DFT results

crystal & space group & system & theory & remark & result & experimental value \\
\hline
stannite CCdTS & - & Mn replacing Cu, 1 of 8 replaced & r2SCAN meta-GGA & - & lattice constant a 5.616 Å; lattice constant c 10.98 Å; mean distance from the doped site to its 4 nearest neighbours 2.410 Å; change in volume per atom 2.165 % & - \\
LuBiO$_{3}$ & R3c & (11$\bar{2}$0) face, film 5.9 angstroms in thickness & r2SCAN meta-GGA & - & ionization energy 5.40 eV & - \\
Y8GaAl2 & P-1 & neutral Y vacancy (next to 3 Al, 1 Ga and 7 Y), 33-atom cell, from the pure elements & HSE06 hybrid DFT & doubtful: it includes the strain energy of another functional's geometry & formation energy 1.22 eV & - \\
Sr$_{2}$RuPt$_{3}$Ge$_{4}$ & P$\bar{4}$m2 & - & rev-vdW-DF2 & - & density of states within about 0.4 eV of the Fermi level 0.434 states/eV per atom & - \\
Fr$_{4}$RbBr$_{5}$ & Immm & (100) face, film 10.2 angstroms in thickness & r2SCAN+rVV10 & - & surface energy 0.24 J/m2 & - \\
Ag$_{2}$AlBO$_{4}$ & I$\bar{4}$ & (100) face, film 9.6 angstroms in thickness & GGA-PBEsol & - & electron affinity 4.57 eV & - \\
TlAsTe$_{2}$ & R3m & (11$\bar{2}$0) face, film 4.2 angstroms in thickness & optB88-vdW & - & calculated smallest direct gap 1.130 eV & - \\
SrScSn & P4/nmm & - & r2SCAN+SOC & doubtful: it includes the strain energy of another functional's geometry & formation energy -0.68 eV/atom & - \\
Sn$_{4}$Si$_{4}$C$_{3}$Ge$_{5}$ & P1 & Bi replacing Ge (site 1 of 5), 1 of 10 replaced & OFR2 & - & density of states within about 0.4 eV of the Fermi level 0.154 states/eV per atom & - \\
Ag3Al & C2/c & (001) surface, 11.7 Å film & mBEEF & - & work function 4.69 eV & - \\
InCuFe$_{2}$Se$_{4}$ & I$\bar{4}$2m & Hg replacing In, 1 of 4 replaced & r2SCAN meta-GGA & doubtful & net spin moment of the cell 0.000 μB; largest spin moment on one atom 3.355 μB & - \\
Al$_{2}$SbBi & I$\bar{4}$2d & (110) face, film 4.4 angstroms in thickness & GGA-PBEsol & - & calculated band gap 1.21 eV & - \\
AuTlSb & Pna2$_{1}$ & Pb replacing Tl (site 2 of 2), 1 of 8 replaced & AM05 & doubtful: it includes the strain energy of another functional's geometry & substitution energy 0.20 eV & - \\
MgRhPdZn & F-43m & Cd substituting for Mg, 1 in 8 & PET-OMAD-S (machine-learned potential) & - & substitution energy 0.83 eV & - \\
Sc$_{2}$IrPd$_{3}$Si$_{4}$ & P$\bar{4}$m2 & neutral Si vacancy (site 2 of 3), 40-atom host supercell & r2SCAN meta-GGA & - & density of states within about 0.4 eV of the Fermi level 0.428 states/eV per atom & - \\
PbClBr & Pnma & (110) face, film 7.8 angstroms in thickness & PET-OMAD-S (machine-learned potential) & - & surface energy 0.17 J/m2 & - \\
Ir3Co5 & I4/mmm & neutral Co vacancy (next to 6 Co and 6 Ir), 32-atom cell, Ir-rich & GGA-PBEsol & - & formation energy 2.17 eV & - \\
V$_{2}$FePt$_{6}$ & P$\bar{6}$2m & (10$\bar{1}$0) face, film 19.1 angstroms in thickness & r2SCAN meta-GGA & not the ground state & calculated band gap 0.00 eV & - \\
Ba$_{2}$SrSb$_{2}$ & P$\bar{3}$m1 & (10$\bar{1}$0) face, film 9.9 angstroms in thickness & r2SCAN meta-GGA & - & surface energy 0.75 J/m2 & - \\
MgCoO$_{3}$ & R$\bar{3}$ & (0001) face, film 13.5 angstroms in thickness & r2SCAN meta-GGA & - & mean distance to the nearest neighbour 1.876 Å; distance between the film's outermost nuclei 11.24 Å; shortest distance between two atoms 1.792 Å & - \\
Gd2CuO4 & I4/mmm & (100) surface, 5.8 Å film & GGA-PBEsol & - & net magnetic moment 1.98 μB/atom & - \\
SnGe$_{5}$Si$_{8}$ & Cm & neutral Ge vacancy (next to 1 Ge, 1 Si and 2 Sn), 42-atom simulation cell, with respect to the elemental phases & GGA-PBEsol & - & formation energy 1.56 eV & - \\
Nb$_{2}$W$_{6}$Mo$_{3}$ & C2/m & (100) face, film 14.2 angstroms in thickness & r2SCAN meta-GGA & - & density of states within about 0.2 eV of the Fermi level 0.582 states/eV per atom & - \\
SrPb$_{2}$Te$_{3}$ & Immm & - & LDA (VWN) & - & calculated band gap 1.15 eV & - \\
Rb$_{3}$AuSn$_{4}$ & Pmmn & (100) face, film 7.1 angstroms in thickness & HISS & - & calculated smallest direct gap 1.468 eV & - \\
fergusonite YNbO4 & C2/c & - & vdW-DF-cx & - & calculated widest gap near the Fermi level 3.594 eV; calculated gap between filled and empty levels 3.594 eV & optical gap = 4.3 eV (luminescence excitation spectrum) \\
Pd$_{2}$NiAu & R$\bar{3}$m & (10$\bar{1}$0) face, film 4.8 angstroms in thickness & r2SCAN meta-GGA & - & density of states within about 0.2 eV of the Fermi level 0.661 states/eV per atom; spin polarisation near the Fermi level -45.36 %; largest spin moment on one atom 1.141 μB & - \\
Cs2MgFeC6N6 & Fm-3m & neutral N vacancy, 32-atom cell & HSE06 hybrid DFT & - & calculated gap between filled and empty levels 1.956 eV; net spin moment of the cell 1 μB; largest spin moment on one atom 0.485 μB & - \\
YAu$_{2}$Si$_{2}$ & I4/mmm & neutral Y vacancy, 25-atom host supercell & SOGGA & - & density of states within about 0.4 eV of the Fermi level 0.284 states/eV per atom & - \\
Au2BrI & P42cm & sheet, 2 layers & HISS & - & mean electron effective mass 0.95 m_e & - \\
Zr$_{3}$C$_{2}$O & C2/m & F replacing O, 1 of 6 replaced & HSE06 hybrid DFT & - & density of states within about 0.4 eV of the Fermi level 0.217 states/eV per atom & - \\
Ag$_{2}$GaS$_{3}$ & Cc & (010) face, film 17.9 angstroms in thickness & vdW-DF-cx & - & work function 6.03 eV & - \\